| Compound | Case | Functional | Remark | Result |
|---|---|---|---|---|
| second transition state in the aqueous oxidation of the Si-Si bond of Si(SiH3)(SnH3)(OH)-SiH3 (a cluster model of SiGeSn) by HO2⁻ | 3 further explicit waters, etchant at 1 mol/L, multistep oxidation; at this point: Si-O forms, Si-Si breaks, O-O breaks and 3 H transfers | B3LYP-D4/C-PCM | - | Si–Si(leaving group) distance 2.434 angstrom; unsigned wavenumber of the imaginary mode 499 cm-1; bond-forming Si–O distance 2.609 angstrom; angle between the forming bond and the leaving-group bond 41 degrees |
| β′-AgZn | - | r2SCAN meta-GGA | not checked against measurements | λ_ep 0.401; transport EPC constant λ_tr 0.434; logarithmic average phonon frequency ω_log 9.04 meV |